Simulation summary

DFT (LDA) gives Cu$_{2}$InGaO$_{4}$ (space group No. 10) a bulk modulus K of 169 GPa.

DFT (r2SCAN) gives Hf$_{2}$ZrAgN (space group No. 123) a mean density of states in a window of roughly ±0.2 eV centred on E$_{F}$ of 0.436 states/eV per atom, a directionally averaged bare plasma frequency of 4.031 eV, an ab-plane unscreened plasma frequency of 3.937 eV, a bare c-axis plasma frequency ω$_{p}$,c of 4.213 eV, a product of resistivity and electron mean free path, averaged over directions of 15.53 10⁻¹⁶ Ω m² and a basal-plane resistivity scaling figure of merit (ρ$_{0λ}$) of 15.99 10⁻¹⁶ Ω m².

DFT (r2SCAN) predicts that KTlTeSe$_{4}$ (space group No. 8) has an average volume per atom of 30.5 Å³ per atom.

WC predicts that SrFeCoSi$_{2}$ (space group No. 119) (+1.5% (001) biaxial strain) has a calculated E$_{g}$ of 0.00 eV.

DFT-PBEsol predicts that Ga$_{2}$BP$_{3}$ (space group No. 156) has a bulk modulus K of 100 GPa.

hybrid DFT (HSE06) predicts that CdZn$_{3}$TeSe$_{3}$ (space group No. 6) has a calculated E$_{g}$ of 1.72 eV.

hybrid DFT (HSE06) predicts that Sc2AsS (space group P63/mmc) has a mean density of states in a window of roughly ±0.2 eV centred on E$_{F}$ of 0.387 states/eV per atom.

DFT-PBEsol predicts that Ba$_{5}$V$_{4}$O$_{15}$ (space group No. 164) has a conduction-band effective mass of 1.12 mₑ.

WC predicts that Rb$_{2}$CdF$_{4}$ (space group No. 139) has a hole conductivity effective mass (directional harmonic mean) of 0.987 mₑ.

SOGGA predicts that Cd$_{3}$BAsO$_{3}$ (space group No. 194) (lattice parameters set to Ca$_{3}$BAsO$_{3}$ values) has a calculated E$_{g}$ of 0.00 eV.

hybrid DFT (HSE06) gives AgCuHgGeS$_{4}$ (space group No. 82) a calculated direct band gap of 1.119 eV.

hybrid DFT (HSE06) gives Li$_{2}$MgCdBiSb (space group No. 25) (+1.8% shear deformation between [001] and [100]) a ⟨d$_{NN}$⟩ of 2.886 Å, a shortest bond length from Bi to its first coordination sphere of 2.892 Å and a distance from Bi to its farthest first-shell neighbor of 2.968 Å.

MACE-MPA-0 (machine-learned potential) predicts that La2O2BrI (space group P4mm) has a highest zone-center phonon frequency of the computed cell of 491.9 cm⁻¹.

DFT (r2SCAN) predicts that ordered Cd$_{0.5}$Zn$_{0.5}$S (space group No. 31) (lattice parameters set to CdZnSe$_{2}$ values) has a ⟨d$_{NN}$⟩ of 2.491 Å and a mean S-site bond distance (CN = 4) of 2.557 Å.

DFT (r2SCAN) predicts that NiAu$_{4}$Ag (space group No. 123) has a mean density of states in a window of roughly ±0.2 eV centred on E$_{F}$ of 0.443 states/eV per atom.

WC gives PtTe$_{5}$ (space group No. 10) (+3.38% shear deformation between [010] and [100]) a mean density of states in a window of roughly ±0.2 eV centred on E$_{F}$ of 0.278 states/eV per atom.